First-principles data

| formula | space group | theory | result |
|---|---|---|---|
| rhombohedral CuGe₄Ni₂ | R3̄m | r²SCAN | mean Bader charge (Ni) -0.34 e; mean Bader charge (Cu) 0.01 e; mean Bader charge (Ge) 0.17 e |
| Nb5GeB2 | I4/mcm | r²SCAN | quadrupole coupling size (B) 0.644 MHz; highest NQR line (B) 0.324 MHz |